Calculated properties

HLE16 run on MgZnPbMnO₆ [R3] finished: largest on-site spin moment = 3.455 μB
TASK run on Co-Ni-Cu compound CoNiCu₂ [P3m1] finished: electronic DOS in a window of about ±0.4 eV centered on the Fermi energy = 0.626 states/eV per atom, near-E_F spin polarization = -53.83 %, largest on-site spin moment = 1.862 μB
r²SCAN run on iron silver sulfide Fe₂AgS₃ [P2₁/c] finished: electronic DOS in a window of about ±0.4 eV centered on the Fermi energy = 0.721 states/eV per atom, near-E_F spin polarization = -6.19 %, largest on-site spin moment = 2.388 μB
GGA-PBEsol run on Co-Cu-Sn compound Co₂CuSn₄ [R-3m], (0001) slab, t_film = 8.7 Å finished: surface energy per unit area = 0.9 J m-2
r2SCAN+SOC run on Ir5Rh4 [I4/mmm], (100) surface, 16.1 Å film (remark: doubtful: it includes the strain energy of another functional's geometry) finished: surface energy per unit area = 2.8 J m-2
optB86b-vdW run on Mg-Sc-Rh compound Mg₃Sc₄Rh [P4/mmm] finished: electronic DOS in a window of about ±0.4 eV centered on the Fermi energy = 0.952 states/eV per atom
r²SCAN run on FrAgSnCl2F4 [C2] finished: electron effective mass = 0.61 mₑ
DFT-LDA run on ordered Ga₀.₂₅Al₀.₇₅As [P3m1], neutral Ga-on-As antisite (site 7 of 8), supercell of 64 atoms (remark: doubtful) finished: total spin moment per cell = 0.154 μB, largest on-site spin moment = 0.054 μB
GGA-PBEsol run on ordered Sr₀.₅Ca₀.₅RuPb₂O₆ [P-1] finished: formation energy = -1.5 eV per atom
MACE-MPA-0 (machine-learned potential) run on yttrium aluminum oxide Y₄Al₂O [I4/mmm] (remark: without LO-TO splitting) finished: top zone-centre optical mode = 398 cm⁻¹
DFT-LDA run on ordered Mg₀.₅Zn₀.₅Se₀.₇₅Te₀.₂₅ [Cm], neutral Mg vacancy defect (site 1 of 2), supercell of 32 atoms (remark: doubtful: the moment doesn't fit the electron count, so bands are partly filled on this k-mesh) finished: total spin moment per cell = 1.183 μB, largest on-site spin moment = 0.520 μB
rVV10 run on titanium sulfide TiS₂ [C2/m], atomically thin sheet, 3-layer stack finished: vacuum work function = 6.0 eV
HSE12+SOC run on calcium iridium gallium silicide Ca₂Ir₂GaSi [P4mm], neutral H interstitial defect, supercell of 24 atoms finished: electronic DOS in a window of about ±0.4 eV centered on the Fermi energy = 0.249 states/eV per atom
HSE run on Sr-La compound SrLa₂ [P-3m1], (10-10) slab, t_film = 16.4 Å finished: vacuum work function = 2.6 eV
r2SCAN+D3(BJ)+SOC run on VPd [P4/nmm], (001) surface, 11.9 Å film (remark: doubtful) finished: electronic DOS in a window of about ±0.2 eV centered on the Fermi energy = 1.203 states/eV per atom
rev-vdW-DF2 run on ordered PtSe₁.₅S₀.₅ [P2/m] finished: formation energy = -0.4 eV per atom
r²SCAN run on Hf-Cu-Ni compound Hf₂CuNi₅ [Pmm2] finished: electronic DOS in a window of about ±0.4 eV centered on the Fermi energy = 0.520 states/eV per atom, ΔH_mix relative to HfNi₃ (Pmmn) and HfCu₃ (Pmmn) = -1.900 meV atom⁻¹
GGA-PBEsol run on manganese platinum germanide MnPt₇Ge₂ [I4/mmm], (100) slab, t_film = 7.9 Å finished: calculated band-gap energy = 0.0 eV
AM05 run on NiAs-type TiSe [P6₃/mmc] finished: electronic DOS in a window of about ±0.4 eV centered on the Fermi energy = 0.702 states/eV per atom
HSE run on Ta-Re-Mo-Ir compound Ta₄ReMo₂Ir [Pmmm] finished: electronic DOS in a window of about ±0.4 eV centered on the Fermi energy = 0.318 states/eV per atom, G_Hill = 134.9 GPa, isotropic Young's modulus in the Voigt–Reuss–Hill (VRH) scheme = 348.2 GPa, maximum zone-centre vibrational frequency of the computational cell = 251.9 cm⁻¹, Hill-averaged Poisson ratio = 0.291, longitudinal sound velocity v_l (polycrystalline) = 5.260 km/s
GGA-PBEsol run on Cr-Ir compound CrIr₄ [I4/m], (001) slab, t_film = 5.7 Å finished: vacuum work function = 5.3 eV
HSE run on yttrium gallium aluminum nitride YGaAl₆N₈ [P-42m] finished: calculated width of the largest electronic gap close to E_F = 3.931 eV, calculated energy separation between the highest filled and lowest empty states = 3.931 eV
r²SCAN run on cobalt palladium phosphide CoPdP [P4/nmm], (100) slab, t_film = 8.9 Å finished: mean distance to the closest neighbouring atom = 2.226 angstrom, film thickness t from the outermost nuclear positions = 7.207 angstrom, shortest interatomic distance d_min = 2.144 angstrom
r2SCAN+D3(BJ) run on In₃SbTe₆ [P2₁/m], Se on the Te site (site 1 of 6), site fraction 1/24 finished: cell length a = 12.38 angstrom, lattice parameter b = 4.231 angstrom, c = 13.83 angstrom, avg. dopant–NN distance (5 neighbors) = 2.987 angstrom, volume change per atom = -0.654 %